According to DFT-LDA, Ga₆TeS₂Se₃ in P321, #150 (remark: doubtful: it includes the strain energy of another functional's geometry) has an energy of mixing from Ga2TeSe and Ga2SSe in the P-6m2 structure of -6.664 meV/atom.